zircon-type ZrSiO$_{4}$, La–N complex ($\mathrm{La_{Zr}}$–$\mathrm{N_{O}}$), q = 0, S = 1, approx. Cs point group / r2SCAN on HSE06 geometries (remark: the ground state is unsure) / sum of La atomic spin populations: 0.02 electrons / sum of N atomic spin populations: 1.63 electrons / sum of O atomic spin populations: 0.37 electrons / sum of Si atomic spin populations: -0.01 electrons / sum of Zr atomic spin populations: -0.02 electrons
wz-CdS (P6_3mc) with 2.78% In substitution on the Cd sublattice, 5.5×10²⁰ cm⁻³, periodically arranged neutral impurities, cell dimensions from r2SCAN+rVV10 for the undoped crystal, no spin-orbit interaction / HSE06 on r2SCAN geometries (remark: this method missed its lab check) / computed shift in band-gap energy when the undoped host is given as many electrons, balanced by a uniform positive background charge: -0.070 eV / optical band gap widening (undoped host, same electron concentration, jellium background): 1.053 eV / m*$_{e}$,opt of the undoped host at matched carrier density with jellium compensation: 0.354 mₑ / unscreened plasma energy E$_{p}$ of the undoped host with an equal conduction-electron density on a uniform positive background: 1.47 eV
interstitial H near the interface of pseudomorphic Si on Si0.75Ge0.25(001), 4.1-Å depth in Si$_{0.75}$Ge$_{0.25}$ relative to interface 1, 2 Si first neighbours at q = +1 versus 1 at q = -1 / HISS (remark: one site in one model; the same calculation in HSE06 missed its lab check) / effective electron correlation energy, U_eff, of the defect in charge state 0: -0.35 eV
alpha-Ga$_{2}$O$_{3}$ in R$\bar{3}$c, interstitial Al atom ($\mathrm{Al_{i}}$), defect charge of +3 / r2SCAN / radial distance R of the 6 nearest O atoms from Al: 1.89 angstrom / radial force constant k$_{r}$ between Al and each of its 6 nearest O neighbours: 4.9 eV/Å² / radial distance R of the 2 nearest Ga atoms from Al: 2.40 angstrom / radial force constant k$_{r}$ between Al and each of its 2 nearest Ga neighbours: 10.0 eV/Å²
interstitial hydrogen close to the interface between SiO$_{2}$ and GaN(1$\bar{1}$00), on the a-SiO$_{2}$ side, 3.3 Å from interface 1, bonds: 1 O at charge +1, 1 Si at charge -1 / HISS (remark: one site in one model; a metastable level in HSE06; the same calculation in HSE06 missed its lab check) / E$_{t}$ − E$_{v}$ (0/-1), GaN: 2.04 eV
S_Si associated with H near the interface between SiO$_{2}$ and Si(001), model 3, 3.7 angstroms inside the silicon from interface 1 / HSE06 (remark: one site in one model; not checked against measurements) / binding energy E$_{b}$ referenced to an isolated H atom, positive for a bound state, with the defect charge unchanged at +1: 2.92 eV / binding energy E$_{b}$ referenced to an isolated H atom, positive for a bound state, with the defect charge unchanged at 0: 2.43 eV / energy required to remove H as a free atom with E$_{F}$ at the top of the Si valence band: 2.92 eV / binding energy relative to an isolated H atom with the Fermi level at Si midgap (positive = bound): 2.92 eV / binding energy E$_{b}$ with respect to a free H atom (E$_{F}$ at the Si CBM, E$_{b}$ > 0 if bound): 2.49 eV
nitrogen adatom on silver (100) / r2SCAN+rVV10 / d(ad–Ag), shortest, most stable site: 2.16 angstrom / z$_{ad}$ − z$_{top}$(clean) at the lowest-energy site: 0.36 angstrom / Bader charge at the most stable site: -1.01 e / magnitude of the adatom's Hirshfeld magnetic moment (spin only) at the lowest-energy site: 0.00 Bohr magnetons
fourth first-order saddle point for hydrolytic rupture of the Si-N bond of the Si(NH$_{2}$)$_{3}$-N(CH$_{3}$)SiH$_{3}$ cluster (a model of SiCN) in aqueous solution, 3 further explicit waters, in pure water, associative path; at this point: H transfer / B3LYP-D4/C-PCM / Si-N bond distance (bond to the leaving group): 1.922 angstrom / imaginary frequency (absolute value): 1059 1/cm
amorphous indium gallium zinc oxide with an atomic ratio of In:Ga:Zn = 3:2:1, O atom (bonded to 2 In, 1 Ga and 1 Zn at 1.94 to 2.53 Å), quenched, defect-free, sample ID 7 / LAK on r2SCAN geometries (remark: such values missed their lab check; a learned potential made the glass) / ¹⁷O QCC (C_Q): 2.98 MHz
tetragonal GeO$_{2}$, N–vacancy complex ($\mathrm{N_{O}}$–$\mathrm{Vac_{O}}$), charge 0, spin 1/2, about C2v symmetry, nucleus: O with 3 Ge at 1.87 to 1.93 Å, 1.87 Å from the atom with the most spin, mean of 4 alike / DD-PBE0 on HSE06 geometries (remark: this charge is never the stable one) / isotropic hyperfine parameter a for ¹⁷O: -43.1 MHz / ¹⁷O dipolar hyperfine coupling T (A∥ = a$_{iso}$ + 2T): -5.73 MHz / quadrupolar coupling constant χ of oxygen-17: 7.72 MHz / atomic spin population (Voronoi partitioning): 0.043 electrons
w-AlN, O–Y complex ($\mathrm{O_{N}}$–$\mathrm{Y_{Al}}$), charge 0, spin 1/2, about C1 symmetry, nucleus: N with 4 Al at 1.86 to 1.91 Å, 1.91 Å from the atom with the most spin / r2SCAN on HSE06 geometries (remark: this charge is never the stable one; in a test radical the isotropic part was over 25% off the all-electron value) / a$_{iso}$(¹⁴N): 45.4 MHz / ¹⁴N anisotropic hyperfine constant b (A∥ = a + 2b): 2.64 MHz
O vacancy with added 2 H near the interface of SiO2 on Si0.75Ge0.25(001) strained to Si, in the Si$_{0.75}$Ge$_{0.25}$, 0.3 Å away from interface 1 / HSE06 (remark: one site in one model; this method missed its lab check) / Fermi-contact term A$_{iso}$ for Si-29, atom of highest spin density, q = +1: -324.5 MHz